Calculated properties

1. bare (1̄11) surface of the monoclinic polymorph of ZrO₂, ordered monolayer of the sulfonic acid C10H5F17O3S (R-SO3H → RSO3* + H*, R = 1H,1H,2H,2H-perfluorodecyl, H* on a surface anion), 2.25 molecules per nm², 1 per cell: BEEF-vdW on rev-vdW-DF2 geometries (remark: not checked against measurements) reaction energy per molecule (from the uncoated surface and the gas, negative if favourable) -3.29 eV